Calculated properties

crystal  case  theory  remark  result
anatase cell of 8 TiO₂ units with lanthanum replacing 2 of the titanium atoms and 2 H in the interstices  stress-free P1̄ cell, most stable atomic arrangement found, axes from the ideal anatase lattice (a ≤ b), evaluated for a single domain at 0 K with strain clamped  r2SCAN+rVV10 with PBEsol's Born charges and ε∞  this method missed its lab check; the anatase cell is partly reconstructed  mean static dielectric constant ε0 22.9; static relative permittivity along the a axis 26.5; εb(0) 25.8; static relative permittivity along the c axis 16.4
ZrO₂ in the monoclinic P21/c phase with cation-site fractions of 12.5% La and 6.25% Ge and a compensating O-site vacancy fraction of 3.12%  fully relaxed, single Zr₂₆La₄Ge₂O₆₂ SQS  LDA  -  mean static dielectric constant at fixed strain 19.9; lowest principal low-frequency permittivity at constant strain, electronic plus ionic 17.1; intermediate principal static dielectric constant at constant strain 20.9; greatest principal value of the static relative permittivity tensor at zero strain change 21.7
SrTiO₃ (perovskite, 4 f.u. cell, 3 Ba in place of Sr)  lowest arrangement found, (111) film clamped to the lattice of SrRuO3, space group Pm, pseudocubic axes a ≤ b ≤ c, single domain at 0 K and fixed strain  r2SCAN+rVV10 with PBEsol's Born charges and ε∞  this method missed its lab check; functionals disagree over twofold along one direction; for one orientation of the dopants; the cell is polar, so this may be a frozen ferroelectric's response; omits the quantum motion that keeps real SrTiO3 non-polar  mean static dielectric constant ε0 86.9; out-of-plane static κ 63.5; static relative permittivity along the a axis 89.8; εb(0) 85.5; static relative permittivity along the c axis 85.5
perovskite SrTiO3 with 4 La for Sr and 4 Al for Ti in 8 formula units  one quasi-random cell, stress-free, space group Cc, pseudocubic axes a ≤ b ≤ c, single domain at 0 K and fixed strain  LDA  the same calculation in r2SCAN+rVV10 missed its lab check; omits the quantum motion that keeps real SrTiO3 non-polar  mean static dielectric constant ε0 41.0; static relative permittivity along the a axis 41.1; εb(0) 40.9; static relative permittivity along the c axis 40.9